Simulation summary

amorphous InGaZnO$_{4}$ (a-InGaZnO$_{4}$), O atom (bonded to 2 In and 2 Zn; 2.60 Å from the defect) at an O vacancy holding two H (charge +2; as one H on metal and a hydroxyl; the missing O was bonded to 1 In and 2 Ga; nearest metals Ga at 1.9 Å, Ga at 2.1 Å, In at 2.3 Å, Zn at 2.9 Å and Zn at 3.1 Å)
functional: r²SCAN
remark: such values missed their lab check; a learned potential made the glass; includes a lasting rearrangement of the glass
C_Q(¹⁷O): 1.76 MHz
EFG tensor asymmetry: 0.53